Computed values

PET-OMat-S (machine-learned potential) predicts that ZrAuCuZn (F-43m, #216) has a VRH shear modulus G of 22.38 GPa, a Young's modulus (Voigt–Reuss–Hill average) of 63.38 GPa, a second-order elastic constant C11 of 138.2 GPa, a second-order elastic constant C12 of 119.6 GPa, a second-order elastic constant C44 of 39.67 GPa and a Poisson's ratio νH in the Hill approximation of 0.416.

PBEsol gives Rb2SiP2 (Ibam, #72) an electron effective mass m* of 0.60 m0.

HSE06 gives Y2AgSn (P4/mmm) a density of states within about 0.2 eV of the Fermi energy of 0.760 states/eV per atom, a mean magnitude of the group velocity on the Fermi surface of 3.310 10⁵ m/s, a VRH shear modulus G of 30.92 GPa, a Young's modulus (Voigt–Reuss–Hill average) of 80.31 GPa, a second-order elastic constant C11 of 105.6 GPa and a second-order elastic constant C12 of 37.21 GPa.

rVV10 gives AlInSi2S6 (Cm, #8) (+1.2% strain applied along the [100] axis) a volume of 21.7 A^3/atom.